Computed values

Q: What does optB88-vdW//rev-vdW-DF2 give for Mo(CH2CHCH2)(CO)* dissociation into Mo(CH2CHCH2)* and CO* on Mo(111) (remark: this method puts whole depositions too far uphill)?
A: The reaction energy relative to isolated adsorbed species, without coadsorbate interactions is -0.11 eV.

Task: estimate the r2SCAN+rVV10 result for the reaction OH* + EtOH → OEt* + H2O (EtOH = ethanol) on methylated amorphous SiO2 as a model for SiOCH, with 2.8 Si–CH3 nm⁻² and 1.4 OH nm⁻² (1.45 nm² cell) (remark: not checked against measurements; one patch of a glass that a learned potential made; the slab may have a lower form).
Answer: E(adsorbed products) − E(separated reactants) -0.52 eV, energy of the separated products relative to the separated reactants -0.18 eV and desorption energy of the gaseous by-product 0.34 eV

Q: What does rev-vdW-DF2//r2SCAN+rVV10 give for the reaction Ru(tmm)(CO)3 → Ru(tmm)(CO)2* + CO* (Ru(tmm)(CO)3 = tricarbonyl(trimethylenemethane)ruthenium) at a full inhibitor layer of benzaldehyde (bound by benzaldehyde → C7H5O* + ½ H2; 2.5 per nm²) on clean Ru(0001) (1.57 nm² cell) (remark: not checked against measurements; a spectator ligand has slipped on or left its metal; other bonds change too; the inhibitors move aside, over an unknown barrier)?
A: The E(adsorbed products) − E(separated reactants) is 0.68 eV.

Task: estimate the r2SCAN+rVV10//rev-vdW-DF2 result for CH2CHC* → CHCHC* + H* on Rh(211) (remark: not checked against measurements; the slab's lower magnetic state isn't used).
Answer: reaction energy relative to isolated adsorbed species, without coadsorbate interactions -0.34 eV

Task: estimate the RPBE//rev-vdW-DF2 result for the dissociation of Al(CH3CH(CH2)CH3)2Cl* into Al(CH3CH(CH2)CH3)2* and Cl* on Al-terminated θ-CuAl2(001) (remark: this method puts whole depositions too far uphill).
Answer: reaction energy relative to isolated adsorbed species, without coadsorbate interactions 0.11 eV